HSE12 gives Zr4AuGaN2 (P-6m2) an electronic DOS in a window of about ±0.4 eV centered on the Fermi energy of 0.294 states/eV per atom.
r²SCAN predicts that the (11-20) surface of CdZn2Se3 (P3m1) (4.1 Å film) has a CBM depth below vacuum of 3.4 eV.
HSE06+D3 predicts that a Mg_Hf center in monoclinic HfS3 (P2_1/m) (x_Mg = 12.5%) has a cell length a of 5.089 Å, a length of lattice vector b of 3.604 Å and a lattice parameter c of 9.193 Å.
optB88-vdW predicts that a (001)-oriented surface of monoclinic In2Te (C2/m) (t_film = 12.6 Å) (remark: doubtful) has a workfunction of 4.4 eV.